crystal  symmetry  theory  remark  bulk modulus [GPa]  observed
In3GaS6  R3  MACE-MPA-0 (machine-learned potential)  -  77  -
rock-salt scandium monosulphide  -  DFT-r2SCAN  -  107  -
CsKNa2Te2  P-3m1  DFT-PBEsol  -  16  -
Zr3S5Te  P3m1  HSE06+D3(BJ)  -  43  -
Mg2AgAlS4  I-42m  PET-OMAD-S (machine-learned potential)  -  62  -
ilmenite-type MgGeO3  R-3  DFT-PBEsol  -  178  bulk modulus 195 GPa (ilmenite, diamond-anvil powder XRD)
Sr2PbGeO4  Pmm2  MACE-MPA-0 (machine-learned potential)  doubtful: it relaxed to a cell whose proportions differ from the given one's by over 8%  21  -
RhPtScMg  F-43m  PET-OMAD-S (machine-learned potential)  -  137  -
GaAl2Zr  P4/mmm  PET-OMAD-S (machine-learned potential)  -  94  -
In2MgGeN4  I-42m  SevenNet-l3i5 (machine-learned potential)  -  135  -
NiPt2W  Pmmm  SOGGA  -  309  -
K2HfF4BrCl  Cm  PET-MAD-S 1.6 (machine-learned potential)  -  21  -